1. Cs2MoI6 (cesium molybdenum iodide) (P-3m1): PET-OMat-S (machine-learned potential) bulk modulus 6 GPa
2. Fe2GaGe (iron gallium germanide) (Fm-3m): MACE-MPA-0 (machine-learned potential) bulk modulus 140 GPa